Computed values

[transition-state theory on optB88-vdW//r2SCAN+rVV10] amorphous SiO2 with 4.1 OH per nm², reaction Ru(tmm)(CO)3 → Ru(tmm)(CO)2* + CO (Ru(tmm)(CO)3 = tricarbonyl(trimethylenemethane)ruthenium) at a full inhibitor layer of 2,2,6,6-tetramethyl-3,5-heptanedione (enol) (bound by Hthd + OH* → C11H19O2* + H2O; 1.4 per nm²), 1.45 nm² cell, gas at 10 Pa (remark: not checked against measurements; an unconfirmed saddle; one patch of a glass that a learned potential made; the reference layer relaxed to a lower form; the separated products may be too high; the slab has a lower form; with estimated vibrations): log10 of the site-normalised net rate (s⁻¹) at 150 °C, parallel reactions not considered = -19.2, log10 of the site-normalised net rate (s⁻¹) at 250 °C, parallel reactions not considered = -15.8, log10 of the site-normalised net rate (s⁻¹) at 350 °C, parallel reactions not considered = -13.6
[transition-state theory on optB88-vdW//r2SCAN+rVV10] bare Ru(0001) slab, reaction HfCl4 → HfCl3* + Cl* at a full inhibitor layer of acetic acid (bound by AcOH → C2H3O2* + ½ H2; 7.6 per nm²), 1.57 nm² cell, gas at 10 Pa (remark: not checked against measurements; the inhibitors move aside, over an unknown barrier; the product can fall back, so it assumes a further step that takes 1 s; with estimated vibrations): log10 of the site-normalised net rate (s⁻¹) at 150 °C, parallel reactions not considered = -25.5, log10 of the site-normalised net rate (s⁻¹) at 250 °C, parallel reactions not considered = -23.1, log10 of the site-normalised net rate (s⁻¹) at 350 °C, parallel reactions not considered = -21.5